Q: What does MACE-MPA-0 (machine-learned potential) give for HfTeH2 (Pmn21)?
A: The volume is 14.1 Å³ per atom.

Task: estimate the PBEsol result for Al2MgTe4 (I422).
Answer: lowest optical phonon at the zone centre (negative if imaginary) -97.86 cm⁻¹